Sc5Al3N8 (space group Immm)
functional: PET-OMAD-S (machine-learned potential)
E_form: -1.70 eV per atom

Mo2Ta3Nb4 (space group No. 164), on the lattice of Nb4W3Mo2
functional: TM
D(E) averaged from about 0.2 eV below to about 0.2 eV above EF: 1.015 states/eV per atom

In2Mn (space group No. 123)
functional: DFT-LDA
remark: without LO-TO splitting
top zone-centre optical mode: 257 cm-1

Ca2Ba2O2SeTe (space group No. 156)
functional: DFT (PBEsol)
me*: 0.34 m₀